| crystal | case | method | remark | energy relative to the wurtzite phase [meV per formula unit] |
|---|---|---|---|---|
| layered hexagonal polymorph of Al0.75Sc0.25N (kept unbuckled) with zinc on 6.25% of the metal sites and 2.08% of the nitrogen sites vacant for charge balance | fully relaxed Al33Sc12Zn3N47 supercell, one special quasi-random structure | HSE06 on r2SCAN+rVV10 geometries | not checked against measurements | 109.1 |
| vacancy-compensated Zn-doped zinc-blende GaN (12.5% of cation sites substituted, 4.17% of N sites vacant) | fully relaxed Ga42Zn6N46 supercell, one special quasi-random structure | HSE06 on r2SCAN+rVV10 geometries | not checked against measurements | 37.6 |
| rock salt Al0.67Sc0.33N with Be on 2.08% of the cation sites and O on 2.08% of the anion sites | stress-free, one quasi-random Al31Sc16BeN47O cell | LDA | the same calculation in r2SCAN+rVV10 missed its lab check | 10.5 |
| boron-doped Al0.67Sc0.33N, hexagonal BN-like polymorph with planarity enforced, 16.7% cation-site doping | fully relaxed Al24Sc16B8N48 supercell, one special quasi-random structure | HSE06 on r2SCAN+rVV10 geometries | not checked against measurements | 193.7 |
| layered hexagonal (held flat) ZnO with Na on 25% of the cation sites and Ga on 25% of the cation sites | stress-free, one quasi-random Zn24Na12Ga12O48 cell | LDA | not checked against measurements | 43.6 |
| In-doped zinc-blende Al0.75Sc0.25N (16.7% of cations replaced) | fully relaxed Al28Sc12In8N48 supercell, one special quasi-random structure | LDA | not checked against measurements | 74.5 |
| lutetium-doped AlN, hexagonal BN-like polymorph with planarity enforced, 33.3% cation-site doping | fully relaxed Al32Lu16N48 supercell, one special quasi-random structure | HSE06 on r2SCAN+rVV10 geometries | not checked against measurements | 171.9 |
| Be-doped rocksalt Al0.67Sc0.33N with 12.5% cation substitution and charge-compensating vacancies on 4.17% of the nitrogen sites | fully relaxed Al26Sc16Be6N46 supercell, one special quasi-random structure | HSE06 on r2SCAN+rVV10 geometries | the same calculation in r2SCAN+rVV10 missed its lab check | 90.9 |
| Lu-doped zinc-blende Al0.83Sc0.17N (16.7% of cations replaced) | fully relaxed Al32Sc8Lu8N48 supercell, one special quasi-random structure | HSE06 on r2SCAN+rVV10 geometries | not checked against measurements | 111.4 |
| Zn/Ti co-doped zinc-blende GaN (4.17% Zn and 4.17% Ti, as fractions of cation sites) | fully relaxed Ga44Zn2Ti2N48 supercell, one special quasi-random structure | LDA | not checked against measurements | 18.5 |
| zinc blende GaN with Mg on 8.33% of the cation sites and Ti on 8.33% of the cation sites | stress-free, one quasi-random Ga40Mg4Ti4N48 cell | r2SCAN | not checked against measurements | 8.5 |
| NaCl-type AlN with 4.17% Ca and 4.17% Hf substitution on the cation sublattice | fully relaxed Al44Ca2Hf2N48 supercell, one special quasi-random structure | r2SCAN+rVV10 | this method missed its lab check | 294.1 |
| zinc blende GaN with B on 2.08% of the cation sites | stress-free, one quasi-random Ga47BN48 cell | HSE06 on r2SCAN+rVV10 geometries | not checked against measurements | 17.2 |
| (Ca, Ti) co-doped layered hexagonal AlN with 16.7% Ca and 16.7% Ti on the cation sites, layers held flat | fully relaxed Al32Ca8Ti8N48 supercell, one special quasi-random structure | HSE06 on r2SCAN+rVV10 geometries | not checked against measurements | 172.6 |
| Ga-doped rocksalt Al0.83Sc0.17N with 50% of the cation sites substituted | fully relaxed Ga24Al16Sc8N48 supercell, one special quasi-random structure | HSE06 on r2SCAN+rVV10 geometries | the same calculation in r2SCAN+rVV10 missed its lab check | 501.2 |
| Sc-doped zinc-blende GaN (4.17% of cations replaced) | fully relaxed Ga46Sc2N48 supercell, one special quasi-random structure | HSE06 on r2SCAN+rVV10 geometries | not checked against measurements | 23.4 |
| vacancy-compensated Be-doped zinc-blende Al0.75Sc0.25N (12.5% of cation sites substituted, 4.17% of N sites vacant) | fully relaxed Al30Sc12Be6N46 supercell, one special quasi-random structure | PBEsol | not checked against measurements | 77.4 |
| layered hexagonal (held flat) Zn0.67Mg0.33O with uncompensated vacancies on 2.08% of the O sites | stress-free, one quasi-random Zn32Mg16O47 cell | LDA | not checked against measurements | 53.2 |
| Al-doped rocksalt Ga0.75Sc0.25N with 50% of the cation sites substituted | fully relaxed Al24Sc12Ga12N48 supercell, one special quasi-random structure | LDA | the same calculation in r2SCAN+rVV10 missed its lab check | 198.3 |
| rock salt AlN with Cr on 41.7% of the cation sites | stress-free, one quasi-random Al28Cr20N48 cell | r2SCAN+rVV10 | this method missed its lab check; an electronic state is unsure; a structure has almost no gap, so the k-mesh may be too coarse; sensitive to the k-mesh or electronic state | -198.0 |
| Mg/Mo co-doped zinc-blende AlN (25% Mg and 8.33% Mo, as fractions of cation sites) | fully relaxed Al32Mg12Mo4N48 supercell, one special quasi-random structure | HSE06 on r2SCAN+rVV10 geometries | not checked against measurements | 9.3 |
| zinc blende GaN with Mg on 25% of the cation sites and Hf on 25% of the cation sites | stress-free, one quasi-random Ga24Mg12Hf12N48 cell | HSE06 on r2SCAN+rVV10 geometries | not checked against measurements | 63.1 |
| rock salt GaN with Lu on 33.3% of the cation sites | stress-free, one quasi-random Ga32Lu16N48 cell | PBEsol | the same calculation in r2SCAN+rVV10 missed its lab check | 388.5 |
| layered hexagonal (held flat) GaN with Ge on 18.8% of the cation sites and compensating vacancies on 6.25% of the cation sites | stress-free, one quasi-random Ga36Ge9N48 cell | r2SCAN | not checked against measurements | 403.4 |